C30H32N2 [P-1] by r2SCAN+rVV10 => dNN(C–H) 1.08 Å, nearest-neighbour spacing d(C–C) 1.39 Å, dNN(C–N) 1.46 Å
C20H30Br2Th [Fmm2, #42] by r2SCAN+rVV10 => dNN(C–H) 1.09 Å, nearest-neighbour spacing d(C–C) 1.42 Å, dNN(Th–C) 2.77 Å, dNN(Th–Br) 2.82 Å
Hg2PaBr5 [I4/mmm] by r2SCAN+rVV10 => dNN(Pa–Br) 2.68 Å, nearest-neighbour spacing d(Hg–Hg) 2.86 Å
ZrMn3Pd12 [P4/mmm, #123] by r2SCAN meta-GGA => dNN(Mn–Pd) 2.74 Å, nearest-neighbour spacing d(Pd–Pd) 2.75 Å, dNN(Zr–Pd) 2.78 Å